amorphous InGaZnO₄ cooled from the melt at 270 K/ps, O atom (bonded to 3 In and 1 Zn; 3.32 Å from the defect) at an O vacancy holding two H (charge 0; as two H on metals; the missing O was bonded to 2 In and 2 Ga; nearest metals Ga at 1.8 Å, In at 2.1 Å, Ga at 2.4 Å, In at 2.5 Å and In at 3.6 Å); LAK on r2SCAN geometries (remark: such values missed their lab check; a learned potential made the glass); quadrupole coupling C_Q of ¹⁷O 1.69 MHz